{"formula": "aqueous [HfF2(H2O)6]²⁺", "case": "dodecahedral, singlet", "xc": "ωB97M-V/SMD//B3LYP-D4 with no outer waters", "WBI_min(Hf–F)": 0.70, "largest WBI among the Hf–F bonds": 0.71, "min. Hf–O(aqua) Wiberg bond order (WBO)": 0.31, "largest Hf–water Wiberg bond order": 0.37}